Calculated properties

chlorinated α-Al₂O₃(0001) with 5.1 terminal Cl and 5.1 bridging OH per nm², reaction O-H* + HfCl4 → O-HfCl3* + HCl (first ligand exchange), 1.37 nm² supercell by r2SCAN+rVV10 (remark: this method missed its lab check on barriers) => activation barrier (from the adsorbed state) 1.96 eV, transition-state energy (relative to the separated reactants) 1.60 eV, reverse barrier (from an intermediate) 0.28 eV
free-standing HfO₂ slab (parent phase: polar orthorhombic Pca21, orientation: (111), cation layers: 5), polar axis along c, N-for-O substitution on the positive face and H⁺ adsorption on the negative face, 1 of each per 45 Å² cell by one-shot HSE06 on r2SCAN+rVV10 orbitals and geometries (remark: not checked against measurements) => energy change from the bare film (per pair of charges put on the faces, taking up NH3 and giving off H2O, negative if favorable) 0.374 eV
SiO₂(101) surface (α-cristobalite) bearing 4.9 OH/nm² as single silanols, reaction O-VO(OiPr)2* + H → O-VO(OiPr)* + iPrOH (ligand's removal by a hydrogen atom; following O-H* + VO(OiPr)3 → O-VO(OiPr)2* + iPrOH; the grafted V is bonded to one O of the surface), 1.63 nm² surface cell by transition-state theory on HSE06-D3(BJ)//r2SCAN+rVV10 (remark: not checked against measurements) => log10 of the rate of crossing the barrier in s⁻¹ (from the gas at 1 Torr, per free site, 100 °C) 1.1, log10 of the rate of crossing the barrier in s⁻¹ (from the gas at 1 Torr, per free site, 200 °C) 2.0, log10 of the rate of crossing the barrier in s⁻¹ (from the gas at 1 Torr, per free site, 300 °C) 2.6, log10 of the rate of crossing the barrier in s⁻¹ (from the gas at 1 Torr, per free site, 400 °C) 3.0
non-crystalline Ga-Zn oxide of metal composition Ga:Zn = 1:1, 12 non-hydroxyl O atoms (those within 4 Å of the defect) at interstitial H (charge +1; as a hydroxyl; nearest metals Ga at 2.4 Å, Ga at 2.4 Å, Zn at 2.5 Å, Zn at 2.6 Å and Zn at 2.9 Å) by r2SCAN meta-GGA (remark: not checked against measurements; a learned potential made the glass; without the cell's charged background, about 0.2 eV higher per unit of positive charge) => mean initial-state O 1s binding-energy shift (relative to the same atoms without the defect) 0.22 eV